Computed values

monoclinic Hf₄NbC₂N₃ (space group Cm), neutral vacant Hf site (site 4 of 4), 30-site supercell by mBEEF => density of states within about 0.4 eV of the Fermi level 0.232 states/eV per atom
hexagonal Ti₂Nb₃CN₄ (space group P6̄m2), neutral N-on-C antisite defect, 40-site supercell by HSE06 => density of states within about 0.4 eV of the Fermi level 0.305 states/eV per atom
tetragonal Mg₄GaSn₃ (space group P4/mmm), neutral Ga-on-Mg antisite defect (13-fold site), 32-site supercell by PBEsol (remark: doubtful) => density of states within about 0.4 eV of the Fermi level 0.439 states/eV per atom
tetragonal Sc₂PdAu (space group P4/mmm), Lu replacing Sc, on 1 of 16 sublattice sites by HSE12s => density of states within about 0.4 eV of the Fermi level 0.529 states/eV per atom
hexagonal NbZn₃ (space group P6̄m2) by PBEsol => density of states within about 0.4 eV of the Fermi level 0.560 states/eV per atom
orthorhombic molybdenum diphosphide (MoP₂) (space group Cmc2₁) by SCAN+rVV10 => density of states within about 0.4 eV of the Fermi level 0.163 states/eV per atom
hexagonal Mn₄AlSnC₂ (space group P6̄m2), neutral vacant C site, 32-site supercell by PBEsol (remark: not the ground state) => density of states within about 0.4 eV of the Fermi level 0.760 states/eV per atom, spin polarisation near the Fermi level -5.94 %, net spin moment of the cell 29.83 μB, largest spin moment on one atom 2.140 μB
monoclinic Ti₅Nb₅Mo₂ (space group C2/m), neutral vacant Ti site (next to 6 Mo, 6 Nb and 2 Ti), 36-site supercell by r2SCAN+D3(BJ)-ATM => density of states within about 0.4 eV of the Fermi level 1.349 states/eV per atom
tetragonal Mg₆In₂N (space group P4/mmm), Sn replacing In, on 1 of 8 sublattice sites by HSE06 => density of states within about 0.4 eV of the Fermi level 0.271 states/eV per atom
trigonal Ag₃Cu₂Al₃ (space group P3m1) by r²SCAN => density of states within about 0.4 eV of the Fermi level 0.290 states/eV per atom
tetragonal MoNi₄ (space group I4/m) by HSE06 => density of states within about 0.4 eV of the Fermi level 0.592 states/eV per atom, shear modulus (Hill average) 93.57 GPa, Young's modulus (Hill average) 249.0 GPa, elastic constant C11 341.7 GPa, elastic constant C12 179.4 GPa, elastic constant C13 210.1 GPa; vs measured: Ni0.8Mo0.2 (alloy, Fm-3m): Young's modulus = 189 GPa (film, electrodeposited, 29 wt% Mo, about 6 nm grains, nanoindentation)
monoclinic Au₅Ag₂Zn₅ (space group C2/m) by PBEsol => density of states within about 0.4 eV of the Fermi level 0.282 states/eV per atom
tetragonal Hf₂Ge (space group I4/mcm) by PBEsol => density of states within about 0.4 eV of the Fermi level 0.440 states/eV per atom
tetragonal TiRu₃RhAl₃ (space group P4mm), Mn replacing Ti, on 1 of 4 sublattice sites by HISS => density of states within about 0.4 eV of the Fermi level 0.341 states/eV per atom, spin polarisation near the Fermi level 10.04 %, net spin moment of the cell 4.726 μB, largest spin moment on one atom 4.255 μB
tetragonal LaCoIn₅ (space group P4/mmm), Zr replacing La, on 1 of 4 sublattice sites by LDA => density of states within about 0.4 eV of the Fermi level 0.487 states/eV per atom
delta-Al₃Ni₂, Mo replacing Al (6-fold site), on 1 of 18 sublattice sites by r2SCAN+rVV10 => density of states within about 0.4 eV of the Fermi level 0.343 states/eV per atom
rhombohedral MgLaAu₄Zn₂ (space group R3̄m), neutral vacant Mg site, 32-site supercell by r²SCAN => density of states within about 0.4 eV of the Fermi level 0.409 states/eV per atom
rhombohedral Ta₅Nb₂C₇ (space group R3̄m), Cl replacing C (site 3 of 4), 4.76% Cl-doped by r²SCAN => density of states within about 0.4 eV of the Fermi level 0.314 states/eV per atom
cubic ZrRuCoGa (space group F4̄3m) by r2SCAN+SOC => density of states within about 0.4 eV of the Fermi level 0.206 states/eV per atom
rhombohedral Zr₆AlO (space group R3̄), neutral vacant Al site, 32-site supercell by SG4 => density of states within about 0.4 eV of the Fermi level 1.026 states/eV per atom
orthorhombic Ta₉Zn₂Pd₂₅ (space group Immm), middle dopant–dopant configuration by r²SCAN => density of states within about 0.4 eV of the Fermi level 0.409 states/eV per atom, interaction energy of the pair (negative for attraction) 0.035 eV
Mo5RuIrAl (space group Pmm2), neutral Ir-on-Ru antisite, 32-atom cell by r²SCAN => density of states within about 0.4 eV of the Fermi level 0.583 states/eV per atom
Zr3TiMoC5 (space group Cm), neutral B interstitial, 30-atom cell by rev-vdW-DF2 => density of states within about 0.4 eV of the Fermi level 0.262 states/eV per atom
tetragonal ScHfIr₂ (space group P4/mmm) by TM (remark: doubtful) => density of states within about 0.4 eV of the Fermi level 0.485 states/eV per atom